Q: What does r²SCAN give for O16Sb5Ta3 (P1)?
A: The average volume per atom is 13.8 Å^3/atom.

Q: What does r²SCAN give for YTcSi2 (Cmcm)?
A: The average volume per atom is 18.0 Å^3/atom.

Q: What does r²SCAN give for CoGe2Rh (Pmc2_1)?
A: The average volume per atom is 14.0 Å^3/atom.

Q: What does HSEsol give for AgCl32Cs15I16Pd8 (C2)?
A: The average volume per atom is 32.9 Å^3/atom.

Q: What does r2SCAN+rVV10 give for CsHf24Sb20Te8 (P-6m2)?
A: The average volume per atom is 28.7 Å^3/atom.

Task: estimate the r2SCAN+rVV10 result for Na2PdSe2 (Immm).
Answer: average volume per atom 21.7 Å^3/atom

Task: estimate the r²SCAN result for HfOsTi2 (Fm-3m).
Answer: average volume per atom 16.7 Å^3/atom

Q: What does r2SCAN+rVV10 give for CaCu2GeNa2Se6Si (P1)?
A: The average volume per atom is 23.7 Å^3/atom.